First-principles data

When the aqueous cleavage of the Si-Si bond of SiH2(OH)-Si(SiH3)2GeH3 (a cluster model of SiGe) by HF2⁻ (3 further explicit waters, etchant at 1 mol/L, associative path) is calculated with ωB97M-V/SMD//B3LYP-D4 (remark: this method missed its lab check), the electronic energy change from the separated reactants to the first intermediate (adduct) is -37.1 kJ/mol, the electronic energy of the second intermediate (bond cleaved, new group on the central atom) relative to the separated reactants is -47.5 kJ/mol and the TS3 electronic energy (H transfer, vs. free reactants) is -17.3 kJ/mol.